formula	space group	case	theory	remark	lowest resonant phonon-scattering frequency, sharp or broad, from the scattering phase shifts [THz]
bixbyite In<sub>2</sub>O<sub>3</sub>	Ia-3	Ca atom occupying an In lattice site (Ca<sub>In</sub>), In position of site symmetry C2, defect charge -1	HSE06 (partly with r2SCAN force constants) + T-matrix	not checked against measurements; the defect's scattering is probably a little low; a charged defect's resonance can depend on the cell's size	4.8
beta-Ga<sub>2</sub>O<sub>3</sub>	C2/m	Bi atom occupying a Ga lattice site (Bi<sub>Ga</sub>), charge-neutral, on the Ga(oct) sublattice	r2SCAN + T-matrix	not checked against measurements	1.5
B1 MgO	-	Na interstitial defect (Na<sub>i</sub>), charge state +1	PBEsol (partly with r2SCAN force constants) + T-matrix	not checked against measurements; the defect's scattering is probably a little low; a charged defect's resonance can depend on the cell's size	1.8
c-AsB	-	C interstitial defect (C<sub>i</sub>), q = +1, 1 unpaired spin	PBEsol (partly with r2SCAN force constants) + T-matrix	not checked against measurements; leaves out scattering by the defect's spin or reorientation; from a small supercell, whose images affect the defect strongly	3.5
3C-CSi	-	N interstitial defect (N<sub>i</sub>), q = +1, 2 unpaired spins	HSE06 (partly with r2SCAN force constants) + T-matrix	not checked against measurements; the defect's scattering is probably a little low; a charged defect's resonance can depend on the cell's size; leaves out scattering by the defect's spin or reorientation; from a small supercell, whose images affect the defect strongly	6.2
zinc-blende AsGa	F-43m	vacant As lattice site, charge state +3	PBEsol (partly with r2SCAN force constants) + T-matrix	not checked against measurements; the defect's scattering is probably a little low; a charged defect's resonance can depend on the cell's size; a lower structure may have been missed; this charge state may not be the stable one	3.2
beta-Si3N4	P63/m	K on Si's site, charge -3, K relaxed off the site, like an interstitial beside a vacancy	HSE06 (partly with r2SCAN force constants) + T-matrix	not checked against measurements; the defect's scattering is probably a little low; a charged defect's resonance can depend on the cell's size; this method makes the pure crystal's conductivity far too high; rough, as a distortion around the defect is nearly unstable	3.0
diamond-cubic Ge	Fd-3m	substitutional Hf dopant (Hf<sub>Ge</sub>), charge q = 0, off-site relaxation of Hf, quasi-interstitial beside the vacant site	PBEsol (partly with r2SCAN force constants) + T-matrix	not checked against measurements; rough, as its electronic state depends on the k-points; the host's gap nearly or wholly closes in this functional; rough, as an atom is too loosely held to be harmonic; sensitive to a small gap between the defect's levels	0.63
zincite (OZn)	-	As atom occupying an O lattice site (As<sub>O</sub>), zero net charge, N↑ − N↓ = 1	r2SCAN + T-matrix	not checked against measurements; leaves out scattering by the defect's spin or reorientation	1.9